First-principles data

Crystal, Space group, expt., Functional, Remark, Result
Ag2O6RuSb, "Pm, No. 6", -, r²SCAN, -, mass density 6.70 g/cm3; formation energy ΔE_cp relative to the most competing phases 20 meV per atom; cohesive energy E_c 4.12 eV per atom
Hf2LuO6Rb, "Pmc21, No. 26", -, HSE06, -, theoretical minimum direct band gap 6.00 eV
ScPdAs, F-43m, -, r²SCAN, -, net magnetic moment μ 0.00 μB per atom
Nb2P2Rb2S11, "P21/m, No. 11", -, r²SCAN+rVV10, -, theoretical minimum direct band gap 1.36 eV
CCoN2, "P63/mmc, No. 194", -, r²SCAN+rVV10, -, net magnetic moment μ 0.00 μB per atom
BNaSi, "P4/nmm, No. 129", -, PBE, -, mass density 2.00 g/cm3; formation energy ΔE_cp relative to the most competing phases 365 meV per atom; cohesive energy E_c 3.63 eV per atom; DOS(E_F) 0.18 per eV per atom
HNa2O4P, "P21, No. 4", -, r²SCAN, -, theoretical band gap E_g 5.65 eV
BaFe2O8Si2, "P321, No. 150", -, r²SCAN+U, -, maximum atomic magnetic moment μ_max 3.77 Bohr magnetons; J_s 0.00 T; energy advantage of parallel spin alignment over the best alternative arrangement -10 meV per magnetic atom
CoF4, I41md, -, HSE06, -, atomic volume 11.2 Å³ per atom
fcc Pb, -, "density 11.35 g/cm³ (at STP), cohesive energy 2.04 eV per atom (0 K)", r²SCAN, -, mass density 11.04 g/cm3; formation energy ΔE_cp relative to the most competing phases -2 meV per atom; cohesive energy E_c 2.82 eV per atom; DOS(E_F) 0.49 per eV per atom
CrLiO4Ti, "P-4m2, No. 115", -, r²SCAN+U, -, net magnetic moment μ 0.00 μB per atom
BaO6Pb2W, "P21/m, No. 11", -, HSE06, -, theoretical minimum direct band gap 3.75 eV
EuLaNi2O6, "Pmc21, No. 26", -, PBE, -, atomic volume 11.3 Å³ per atom
Ba3CdON2, P4/mmm, -, r²SCANh, -, net magnetic moment μ 0.00 μB per atom
CdCr2Te4, "Fd-3m, No. 227", -, r²SCAN, -, maximum atomic magnetic moment μ_max 3.18 Bohr magnetons; J_s 0.35 T
ClIrTe, "R3m, No. 160", -, r²SCAN+D4, -, formation energy per atom -0.45 eV per atom
TeV3, "Pm-3n, No. 223", -, PBEsol, -, atomic volume 14.2 Å³ per atom
BiCa2, "I4/mmm, No. 139", -, r²SCAN, -, net magnetic moment μ 0.00 μB per atom
CuI2La2, "R-3m, No. 166", -, r²SCAN+D3, -, formation energy per atom -0.95 eV per atom
YNi2Ge3, I4/mmm, -, r²SCAN, -, mass density 7.18 g/cm3; formation energy ΔE_cp relative to the most competing phases 12 meV per atom; cohesive energy E_c 4.76 eV per atom; DOS(E_F) 0.48 per eV per atom
delafossite LaCuO2, R-3m, -, r²SCAN+rVV10, -, modulus of elasticity in shear 26 GPa; Young modulus 72 GPa
B3CuS8SiZn, "P-4, No. 81", -, HSE06, -, theoretical band gap E_g 3.51 eV
Cs3CuO3, "C2/m, No. 12", -, r²SCAN+rVV10, the magnetic order is undecided, maximum atomic magnetic moment μ_max 0.83 Bohr magnetons; J_s 0.15 T; energy advantage of parallel spin alignment over the best alternative arrangement 0.0 meV per magnetic atom
Ba2O6ScW, "I4/mmm, No. 139", -, r²SCAN+U, -, mass density 7.20 g/cm3